First-principles data

YTiNO₂ in I2₁2₁2₁ by r²SCAN+D3(BJ)-ATM → average electronic part of the relative permittivity 7.162, mean long-wavelength refractive index 2.676
Ga₂Te₅ in I4/m by r²SCAN+D4 (remark: doubtful) → average electronic part of the relative permittivity 12.84, mean long-wavelength refractive index 3.583
MgPb₃S₄ in P3m1 by EV93 → average electronic part of the relative permittivity 5.654, mean long-wavelength refractive index 2.378
BiTaO4 in P-1 by r²SCAN+D3(BJ)-ATM → average electronic part of the relative permittivity 5.578, mean long-wavelength refractive index 2.362
SrGeAs₂O₈ in C2/m by r²SCAN+D3(BJ)-ATM → average electronic part of the relative permittivity 3.116, mean long-wavelength refractive index 1.765
body-centered tetragonal ZnO by GGA-PBEsol (remark: doubtful: two programs disagree under PBEsol) → average electronic part of the relative permittivity 5.024, mean long-wavelength refractive index 2.241; vs experiment: ZnO (P63mc): refractive index = 2 (visible); ZnO (wurtzite, P63mc): electronic permittivity = 3.7 (298 K)
RbH₂SeI in Pmma by r²SCAN+D3(BJ)-ATM → average electronic part of the relative permittivity 2.820, mean long-wavelength refractive index 1.679
TlGaCl3F3 in P1 by GGA-PBEsol (remark: doubtful) → average electronic part of the relative permittivity 4.046, mean long-wavelength refractive index 2.011
Sr2AuO2I in R-3m by PBEsol+D3(BJ) → average electronic part of the relative permittivity 4.223, mean long-wavelength refractive index 2.055, extraordinary minus ordinary refractive index 0.030
Ba₅SnS₆ in C2/m by GGA-PBEsol → average electronic part of the relative permittivity 5.916, mean long-wavelength refractive index 2.432
Na₂SiN₂ in C2/m by GAM (remark: doubtful) → average electronic part of the relative permittivity 3.912, mean long-wavelength refractive index 1.978
Li2Ba2SbBi in P-6m2 by SG4 (remark: doubtful) → average electronic part of the relative permittivity 12.28, mean long-wavelength refractive index 3.503